With SevenNet-l3i5 (machine-learned potential), we obtain for NiPt2Co (space group P4/mmm, #123) a frequency of the lowest Γ-point optical mode (negative values denote imaginary frequencies) of 97.87 cm^-1. With r2SCAN, we obtain for ZnCuNiMg (space group F-43m, #216) (remark: without LO-TO splitting) a highest Γ-point phonon frequency of 315 cm^-1.